Computed values

Cs₆GaBi₃ in P2₁/m by r2SCAN+rVV10 → mass per unit volume 5.46 g/cm³, cohesive energy of the solid 2.09 eV atom⁻¹
RbB2F7 in C2 by DFT-r2SCAN → mass per unit volume 2.77 g/cm³, formation energy ΔE_cp relative to the most competing phases 8 meV/atom, cohesive energy of the solid 5.07 eV atom⁻¹
Ta6ReAu in Pm-3 by DFT-r2SCAN → mass per unit volume 17.52 g/cm³, formation energy ΔE_cp relative to the most competing phases 26 meV/atom, cohesive energy of the solid 7.53 eV atom⁻¹, Fermi-level density of states 0.62 per eV per atom
iron(III) oxybromide in P3m1 by r2SCAN+U+rVV10 → mass per unit volume 5.03 g/cm³, formation energy ΔE_cp relative to the most competing phases 250 meV/atom
Li4Mn8Fe3AlO16 in Pm by r2SCAN+U → mass per unit volume 3.94 g/cm³, formation energy ΔE_cp relative to the most competing phases 15 meV/atom
Al₂IrO₅ in C2/m by DFT-r2SCAN → mass per unit volume 6.03 g/cm³, formation energy ΔE_cp relative to the most competing phases 134 meV/atom, cohesive energy of the solid 5.85 eV atom⁻¹
In₂GeS₅ in Fddd by r2SCAN+rVV10 → mass per unit volume 4.24 g/cm³, formation energy ΔE_cp relative to the most competing phases 13 meV/atom, cohesive energy of the solid 3.71 eV atom⁻¹
GeW₂O₆ in Pmc2₁ by DFT-r2SCAN → mass per unit volume 7.61 g/cm³, formation energy ΔE_cp relative to the most competing phases 146 meV/atom, cohesive energy of the solid 6.02 eV atom⁻¹, Fermi-level density of states 0.31 per eV per atom
Cu₂TaAl in P2₁ by DFT-r2SCAN → mass per unit volume 10.15 g/cm³, formation energy ΔE_cp relative to the most competing phases 44 meV/atom, cohesive energy of the solid 5.04 eV atom⁻¹, Fermi-level density of states 0.45 per eV per atom
Cu₃Sn₂O₅ in P1 by r2SCAN+rVV10 → mass per unit volume 6.30 g/cm³, formation energy ΔE_cp relative to the most competing phases 232 meV/atom, cohesive energy of the solid 4.46 eV atom⁻¹
LiInGe₂ in P6₃/mmc by DFT-r2SCAN → mass per unit volume 4.99 g/cm³, cohesive energy of the solid 3.02 eV atom⁻¹, Fermi-level density of states 0.294 per eV per atom
VGa in P4/mmm by DFT-r2SCAN → mass per unit volume 6.98 g/cm³, cohesive energy of the solid 4.06 eV atom⁻¹, Fermi-level density of states 0.504 per eV per atom
CoPd₅Te₄ in I222 by DFT-r2SCAN → mass per unit volume 9.50 g/cm³, formation energy ΔE_cp relative to the most competing phases 66 meV/atom, cohesive energy of the solid 3.71 eV atom⁻¹, Fermi-level density of states 0.44 per eV per atom
Ba₂Sr₂MnFeTaWO₁₂ in Cc by DFT-r2SCAN → mass per unit volume 6.99 g/cm³, formation energy ΔE_cp relative to the most competing phases 57 meV/atom, cohesive energy of the solid 6.09 eV atom⁻¹
orthorhombic CaVO₃ by DFT-r2SCAN → mass per unit volume 4.33 g/cm³, formation energy ΔE_cp relative to the most competing phases -15 meV/atom, cohesive energy of the solid 6.08 eV atom⁻¹, Fermi-level density of states 0.31 per eV per atom [measured: density 4.291 g/cm³ (perovskite type, X-ray cell volume)]
Li8LuScTi4Te13 in P3m1 by DFT-r2SCAN → mass per unit volume 5.25 g/cm³, formation energy ΔE_cp relative to the most competing phases 48 meV/atom, cohesive energy of the solid 3.66 eV atom⁻¹, Fermi-level density of states 0.20 per eV per atom
rutile TiO2 in P42/mnm by r2SCAN+U → mass per unit volume 4.23 g/cm³, formation energy ΔE_cp relative to the most competing phases 8 meV/atom [measured: density 4.25 g/cm³ (rutile)]
HfIrSiTe6 in Pmn21 by r2SCAN+rVV10 → mass per unit volume 7.50 g/cm³, formation energy ΔE_cp relative to the most competing phases 200 meV/atom, cohesive energy of the solid 4.11 eV atom⁻¹, Fermi-level density of states 0.38 per eV per atom
Fe₄Pt₃Ga in I4/mmm by DFT-r2SCAN → mass per unit volume 13.29 g/cm³, formation energy ΔE_cp relative to the most competing phases 39 meV/atom, cohesive energy of the solid 5.14 eV atom⁻¹, Fermi-level density of states 0.47 per eV per atom
Sr2ZnSiS5 in Pbca by DFT-r2SCAN → mass per unit volume 3.43 g/cm³, cohesive energy of the solid 4.32 eV atom⁻¹
cobalt monotelluride in P6₃/mmc by DFT-r2SCAN → mass per unit volume 8.30 g/cm³, formation energy ΔE_cp relative to the most competing phases 86 meV/atom, cohesive energy of the solid 3.54 eV atom⁻¹, Fermi-level density of states 0.31 per eV per atom [measured: density 8.8 g/cm³ (hexagonal, 298 K)]
Ti3Mn3GeSi2 in P-62m by DFT-PBEsol → mass per unit volume 6.23 g/cm³, formation energy ΔE_cp relative to the most competing phases 55 meV/atom, Fermi-level density of states 0.33 per eV per atom
Co₈Ga in I4/mmm by DFT-r2SCAN → mass per unit volume 8.99 g/cm³, formation energy ΔE_cp relative to the most competing phases 23 meV/atom, cohesive energy of the solid 4.54 eV atom⁻¹, Fermi-level density of states 0.59 per eV per atom
NiW₂O₇ in Pa-3 by r2SCAN+U+rVV10 → mass per unit volume 5.36 g/cm³, formation energy ΔE_cp relative to the most competing phases 167 meV/atom
RhAu2Al6 in I4/mmm by DFT-r2SCAN → mass per unit volume 6.91 g/cm³, formation energy ΔE_cp relative to the most competing phases 51 meV/atom, cohesive energy of the solid 4.32 eV atom⁻¹, Fermi-level density of states 0.35 per eV per atom
lithium nickelate in I4₁/amd by r2SCAN+U → mass per unit volume 4.86 g/cm³, formation energy ΔE_cp relative to the most competing phases 8 meV/atom [measured: LiNiO2 (layered, R-3m): density 4.8 g/cm³ (theoretical (crystallographic) density)]
CoAlB₄ in Pbam by DFT-r2SCAN → mass per unit volume 4.39 g/cm³, formation energy ΔE_cp relative to the most competing phases 176 meV/atom, cohesive energy of the solid 5.52 eV atom⁻¹, Fermi-level density of states 0.13 per eV per atom
NaAuNb4Br4F24 in P-1 by rev-vdW-DF2 → mass per unit volume 3.75 g/cm³, formation energy ΔE_cp relative to the most competing phases 24 meV/atom
Y₃CuTe₅ in Cm by DFT-r2SCAN → mass per unit volume 5.55 g/cm³, formation energy ΔE_cp relative to the most competing phases 25 meV/atom, cohesive energy of the solid 4.47 eV atom⁻¹
Tl₂Nb₂O₇ in Fd-3m by DFT-r2SCAN → mass per unit volume 7.82 g/cm³, formation energy ΔE_cp relative to the most competing phases 52 meV/atom, cohesive energy of the solid 5.48 eV atom⁻¹, Fermi-level density of states 0.04 per eV per atom
Cs₃Al₃Si₂₀ in Pm-3n, non-spin-polarized by LAK → mass per unit volume 2.94 g/cm³
vanadium(III) oxyfluoride in P2₁ by r2SCAN+U → mass per unit volume 4.43 g/cm³, formation energy ΔE_cp relative to the most competing phases 77 meV/atom [measured: VOF (rutile, P42/mnm): density 4.41 g/cm³ (X-ray density, X-ray cell)]